Be₃S₄Te₂Zn₃ in P3m1, +0.75% biaxial strain in the (0001) plane by PET-OMat-S (machine-learned potential) => volume per atom 20.3 Å3/atom
Ca₂S₂Se₂Sn in I4/mmm by DFT-PBEsol => volume per atom 25.6 Å3/atom